DFT results

Compound & Case & Functional & Remark & C_Q(⁷¹Ga) [MHz] & EFG asymmetry parameter η \\
\hline
am-InGaZnO4 & Ga atom (bonded to 4 O; to 5 O without the defect; 2.29 Å from the defect) at an O vacancy (charge 0; the missing O was bonded to 1 In and 3 Ga; nearest metals Ga at 1.8 Å, Ga at 2.3 Å, Ga at 2.3 Å, In at 2.4 Å and Ga at 3.6 Å) & r2SCAN & such values missed their lab check; a learned potential made the glass; it may ionize in a larger cell & 29.8 & 0.15 \\